When a neutral Ga vacancy in La4GaSb (space group C2/c) (24-atom cell, from the pure elements) is calculated with r2SCAN meta-GGA, the energy of formation is 2.29 eV.
When a neutral B interstitial in Fe6AlSn (space group P4/mmm) (32-atom cell, from the pure elements) is calculated with r2SCAN meta-GGA (remark: doubtful: it includes the strain energy of another functional's geometry), the energy of formation is 1.19 eV.
We ran r2SCAN meta-GGA on neutral antisite zirconium on the molybdenum sublattice (Zr_{Mo}) in rhombohedral Ti2Zr2MoC5 (space group R3m, #160) (40-atom cell, chemical potentials of the pure elements) and found that its energy of formation is -1.81 eV.
We ran r2SCAN+SOC on a neutral Sr vacancy in Sr6Mg2N (space group Fm-3m) (36-atom cell, from the pure elements) and found that its energy of formation is 1.11 eV.